Computed values

Q: What does PBE give for ordered Cs0.5Rb0.5F in P4/mmm, tetragonal?
A: The mixing enthalpy with respect to Fm-3m CsF and Fm-3m RbF is 15.26 meV atom⁻¹.